Crystal, Case, Method, Remark, Initial-state contribution to the Ga 1s binding energy shift from the average over Ga atoms in the defect-free film [eV], Initial-state Ga 1s core-level shift (CLS) from the same atom's binding energy in the pristine structure [eV]
amorphous InGaZnO₄, "Ga atom (bonded to 4 O; 3.18 Å from the defect) at interstitial H (charge -1; as H on metal; nearest metals Ga at 1.7 Å, Zn at 1.8 Å, Ga at 2.9 Å, Zn at 2.9 Å and Ga at 3.2 Å)", r²SCAN, "not checked against measurements; a learned potential made the glass; usually not the lowest form at this charge; without the cell's charged background, about 0.2 eV higher per unit of positive charge; with the core hole its sign may differ", 0.00, -0.06